Simulation summary

Calculations on the (0 1 0) surface of Hf2CoAu (P2_1/m, no. 11) (t_film = 6.2 Å) with r2SCAN yield a density of states N(E) averaged over approximately EF ± 0.2 eV of 0.947 states/eV per atom.
Calculations on Ag5Cu3 (R3m, no. 160) with r²SCAN+SOC (remark: doubtful: it includes the strain energy of another functional's geometry) yield a heat of formation of 0.1 eV per atom.
Calculations on Ti2Cr (I4/mmm) with PET-OMat-S (machine-learned potential) (remark: without LO-TO splitting) yield a maximum zone-center phonon frequency (no LO-TO splitting) of 277 cm^-1.
With MACE-MPA-0 (machine-learned potential), we obtain for the (010) surface of Sc5GaN6 (C2/m) (14.1 Å film) a specific surface energy of 2.4 J m⁻².
With r²SCAN+rVV10, we obtain for neutral interstitial O in Au5Cu (P-62m, no. 189) (calculated in a cell of 36 atoms) (remark: doubtful) a density of states N(E) averaged over approximately EF ± 0.4 eV of 0.321 states/eV per atom.
Calculations on Hf2Ir (I4/mmm, no. 139) with PBEsol yield a B0 of 178 GPa.
Calculations on a film with its surfaces parallel to the (010) planes of dicopper tin trisulfide (thickness: approx. 11 Å, indexing: ordered cell) with r2SCAN yield an E_vac − E_CBM of 4.6 eV.
Calculations on the (11-20) surface of BaCu2In (R-3m) (6.7 Å film) with PBEsol yield a density of states N(E) averaged over approximately EF ± 0.2 eV of 0.796 states/eV per atom.
With r²SCAN+D3(BJ), we obtain for an As-on-Se substitution (next to 3 Ta) in HfTaS2Se2 (Cm, no. 8) (on 1 of 12 sublattice sites) a substitution energy of 1.2 eV.
Calculations on a neutral Rb vacancy defect (17-fold site) in Rb2ZnAsH (P2_1/m, no. 11) (calculated in a cell of 30 atoms) with PBEsol yield a total magnetization of the cell of 1 μ_B and a maximum local spin moment of 0.097 μ_B.
With PBEsol, we obtain for Co3Cu4 (Imm2, no. 44) a heat of formation of 0.1 eV per atom.
Calculations on the (1 0 0) surface of Hf2Te (C2/m, no. 12) (t_film = 22.6 Å) with PBEsol yield an electron work function of 4.0 eV.
Calculations on the (1 0 0) surface of Ti6CoCu (I4/mmm, no. 139) (t_film = 4.2 Å) with HSE06 (remark: doubtful: it includes the strain energy of another functional's geometry) yield a specific surface energy of 1.8 J m⁻².
Calculations on a neutral Ta vacancy defect (next to 7 Ta and 7 W) in Ta7W5 (Cmmm, no. 65) (supercell of 24 atoms, under tungsten-rich conditions) with r²SCAN+SOC (remark: doubtful: it includes the strain energy of another functional's geometry) yield an E_form of 4.1 eV.
Calculations on a Te-on-S substitution (5-fold site) in CsLiMgS2 (C2/m, no. 12) (on 1 of 12 sublattice sites) with evGW0@r²SCAN yield a calculated maximum gap around the Fermi energy of 4.333 eV and a calculated gap between the highest occupied and lowest unoccupied levels of 4.333 eV.
With LDA, we obtain for an Ir-on-Mg substitution in pseudobrookite-type magnesium dititanate (on 1 of 6 sublattice sites) (remark: doubtful) a total magnetization of the cell of 0.001 μ_B and a maximum local spin moment of 0.001 μ_B.
Calculations on the (0 1 0) surface of Nb3MoRu2 (Cmmm, no. 65) (t_film = 13.4 Å) with LDA (remark: doubtful: it includes the strain energy of another functional's geometry) yield a specific surface energy of 2.6 J m⁻².
Calculations on a Cd-on-Ag substitution (site 1 of 2) in Rb2Ag2GeS4 (C2/c, no. 15) (on 1 of 8 sublattice sites) with HSE06 yield a calculated maximum gap around the Fermi energy of 1.974 eV and a calculated gap between the highest occupied and lowest unoccupied levels of 0.000 eV.
Calculations on a neutral Ir vacancy defect (next to 4 Co and 8 Ir) in Ir3Co (Pmmm, no. 47) (calculated in a cell of 32 atoms) with r2SCAN yield a mean radial shift ⟨Δr⟩ of the defect's first neighbours (negative if inward) of -0.034 Å and a largest displacement magnitude among host-lattice atoms of 0.060 Å.
With SOGGA, we obtain for a neutral Zn vacancy defect (site 2 of 2) in Rh4CuZn3 (I4/mmm, no. 139) (32-atom cell, μi = μi(pure element)) (remark: doubtful: it includes the strain energy of another functional's geometry) an E_form of 3.2 eV.
Calculations on Ag substituting for Cu in SrPt2CuGa (I-4m2) (1 in 5) with PBEsol yield a substitution energy of 0.3 eV.
Calculations on a P-on-O substitution (site 3 of 7) in La2Zr2GeO9 (C2/m, no. 12) (on 1 of 18 sublattice sites) with r2SCAN yield a substitution energy of 5.7 eV.
Calculations on a Mo-on-Sc substitution in ScZrN2 (P4/mmm, no. 123) (on 1 of 8 sublattice sites) with HSE06 yield a substitution energy of 3.7 eV.
Calculations on TaZn8 (I4/mmm, no. 139) with PET-OMat-S (machine-learned potential) yield a B0 of 88 GPa.
With GAM, we obtain for CaPdAg (Imma, no. 74) a density of states N(E) averaged over approximately EF ± 0.4 eV of 0.379 states/eV per atom.
With PBEsol, we obtain for the (0 1 0) surface of ordered Mg0.2Cd0.8Se0.4Te0.6 (Cm, no. 8) (t_film = 6.7 Å) a specific surface energy of 0.3 J m⁻².
With RS-DDH, we obtain for alpha-UCdO4 a calculated maximum gap around the Fermi energy of 3.515 eV and a calculated gap between the highest occupied and lowest unoccupied levels of 3.515 eV.
Calculations on a neutral Cd vacancy defect (site 1 of 3) in ordered Mg0.4Cd0.6Se0.4Te0.6 (Imm2, no. 44) (calculated in a cell of 30 atoms) with PBEsol (remark: doubtful: the moment doesn't fit the electron count, so bands are partly filled on this k-mesh) yield a total magnetization of the cell of 0.767 μ_B and a maximum local spin moment of 0.128 μ_B.
With PBEsol, we obtain for the (0 0 1) surface of Ba4PbAt4 (C2/m, no. 12) (t_film = 10.6 Å) an E_vac − E_CBM of 2.9 eV.
Calculations on the (010) surface of ZnSnO3 (Pnc2) (7.8 Å film) with rigid-ion Morse (force field) yield a specific surface energy of 1.5 J m⁻².
With HSE06, we obtain for a neutral Cd self-interstitial in Cd5ZnS2Te4 (P3m1, no. 156) (48-atom cell, μi = μi(pure element)) (remark: doubtful: it includes the strain energy of another functional's geometry) an E_form of 2.2 eV.
Calculations on a Ti-on-U substitution in USbS (P4/nmm, no. 129) (on 1 of 8 sublattice sites) with MACE-MPA-0 (machine-learned potential) yield a substitution energy of 1.4 eV.